* fluorine–iron neutral-atom pair in isolation, lowest electronic state found, head-on collision, vs. center-of-mass energy: scalar-relativistic Hartree-Fock (remark: not checked against measurements) distance of closest approach at 1000 eV 0.3922 angstrom, distance of closest approach at 3000 eV 0.2455 angstrom
* orthorhombic PtSi (platinum silicide) [Pnma], random distribution of platinum vacancies, 12.0 defects per 100 lattice sites, i.e. 24% of the Pt sublattice: PBEsol (remark: the perfect host distorts too; a cell changed shape, which a film might not allow) typical Pt–Pt nearest-neighbor distance 2.82 angstrom, typical interatomic distance from platinum to the closest silicon atom 2.39 angstrom, typical Si–Si nearest-neighbor distance 2.65 angstrom
* a-SiO2 slab with 4.1 surface OH per nm², (1-ethyl-1,4-cyclohexadiene)(ethylbenzene)ruthenium adsorbed on a full inhibitor layer of (dimethylamino)trimethylsilane (bound by SiMe3(NMe2) + H* → SiC3H9* + C2H7N; 2.8 per nm²), less one molecule per cell,, A = 1.45 nm² per cell: transition-state theory on HSE06-D3(BJ)//r²SCAN+rVV10 (remark: not checked against measurements; one patch of a glass that a learned potential made; the slab has a lower form; with estimated vibrations) molecular desorption activation energy from the local Arrhenius slope at 250 °C 0.83 eV, decadic logarithm of the molecular desorption rate constant in s⁻¹ at 150 °C 9.2, decadic logarithm of the molecular desorption rate constant in s⁻¹ at 250 °C 11.1, decadic logarithm of the molecular desorption rate constant in s⁻¹ at 350 °C 12.4
* amorphous InZnO_x (In/Zn = 1/3), Zn atom (bonded to 4 O; 2.92 Å from the defect) at an O vacancy (charge +2; the missing O was bonded to 3 In and 1 Zn; nearest metals In at 2.0 Å, In at 2.2 Å, In at 2.6 Å, Zn at 2.8 Å and Zn at 2.9 Å): r2SCAN (remark: such values missed their lab check; a learned potential made the glass; includes a lasting rearrangement of the glass; the sign means little, as η is near 1) ⁶⁷Zn quadrupolar coupling constant C_Q 16.7 MHz, quadrupolar asymmetry parameter ηQ 0.95